Computed values

We ran r2SCAN meta-GGA on layered hexagonal (held flat) Al0.75Sc0.25N with Be on 8.33% of the cation sites and O on 8.33% of the anion sites (stress-free, one quasi-random Al32Sc12Be4N44O4 cell) (remark: not checked against measurements) and found that its lattice constant a is 3.353 Å and its lattice constant c is 4.317 Å. When polar orthorhombic HfO₂ (space group Pca2_1) with 12.5% of the cations replaced by Al and 6.25% by Mo (stress-free, one quasi-random Hf26Al4Mo2O64 cell) is calculated with r2SCAN meta-GGA (remark: not checked against measurements), the lattice constant a is 5.295 Å, the lattice constant b is 4.981 Å and the lattice constant c is 5.028 Å. We ran DFT-LDA on B1-phase Zn₀.₆₇Mg₀.₃₃O with In occupying 4.17% of the cation sites and 2.08% of the cation sites vacant for charge compensation (stress-free, one quasi-random Zn29Mg16In2O48 cell) (remark: not checked against measurements) and found that its lattice constant a is 4.213 Å. We ran DFT-LDA on layered hexagonal (held flat) GaN with Zn on 8.33% of the cation sites and Sn on 8.33% of the cation sites (stress-free, one quasi-random Ga40Zn4Sn4N48 cell) (remark: not checked against measurements) and found that its lattice constant a is 3.309 Å and its lattice constant c is 4.723 Å. When zinc blende Al0.67Sc0.33N with Ca on 2.08% of the cation sites and Ti on 2.08% of the cation sites (stress-free, one quasi-random Al30Sc16TiCaN48 cell) is calculated with DFT-LDA (remark: not checked against measurements), the lattice constant a is 4.516 Å. When polar orthorhombic Hf₀.₅Zr₀.₅O₂ (space group Pca2_1) with 6.25% of the cations replaced by Zn and 6.25% by W (stress-free, one quasi-random Hf14Zr14Zn2W2O64 cell) is calculated with r2SCAN meta-GGA (remark: not checked against measurements), the lattice constant a is 5.263 Å, the lattice constant b is 5.029 Å and the lattice constant c is 5.067 Å. We ran DFT-LDA on perovskite-phase SrZrO₃ with 1 zinc and 2 tantalum co-substituted for zirconium in every 8 formula units (lowest arrangement found, stress-free, space group P-1, pseudocubic axes a ≤ b ≤ c) (remark: not checked against measurements) and found that its lattice constant a is 4.011 Å, its lattice constant b is 4.018 Å, its lattice constant c is 4.027 Å, its volume per formula unit is 64.90 Å³, its mean bond angle at the anions that join octahedra is 156.4 degrees and its largest deviation of a cell angle from 90° is 0.4 degrees. When zinc blende AlN with Sr on 12.5% of the cation sites and Ti on 12.5% of the cation sites (stress-free, one quasi-random Al36Sr6Ti6N48 cell) is calculated with DFT (PBEsol) (remark: not checked against measurements), the lattice constant a is 4.537 Å.